Q: What does PBE+D3(BJ) give for Ga8Te3Se3S2 (Pm, monoclinic) (+6.75% shear deformation between [100] and [010])?
A: The conduction-band effective mass is 0.13 m_0.

Task: estimate the mBJ result for the sodium lithium hydride NaLi3H4 (Pmmm, orthorhombic).
Answer: conduction-band effective mass 0.54 m_0

Q: What does DFT-PBE give for KNa2SbI6 (P4/m, tetragonal) (remark: doubtful: the gap is so narrow that the bands may be inverted)?
A: The conduction-band effective mass is 0.13 m_0.

Task: estimate the DFT-PBE result for the zirconium titanium oxide ZrTi3O8 (C222, orthorhombic) (+1% [010] uniaxial strain).
Answer: conduction-band effective mass 0.70 m_0

Task: estimate the DFT-r2SCAN result for KH2PO3Te (Cm, monoclinic) (+1.2% [010] uniaxial strain).
Answer: conduction-band effective mass 0.67 m_0

Task: estimate the DFT-r2SCAN result for ScLiSTe (Pmm2, orthorhombic) (remark: doubtful: the gap is so narrow that the bands may be inverted).
Answer: conduction-band effective mass 0.27 m_0

Task: estimate the PBE+D3(BJ) result for Mo2Se3Te (P3m1, trigonal) (biaxially strained by +0.75% in the (0001) plane).
Answer: conduction-band effective mass 0.55 m_0

Q: What does DFT-r2SCAN give for potassium bromide (Fm-3m, cubic) (keeping the KCl lattice)?
A: The conduction-band effective mass is 0.36 m_0.
When unstrained KBr (Fm-3m) is measured, the electron mass is 0.7 m_e (polaron mass, cyclotron resonance).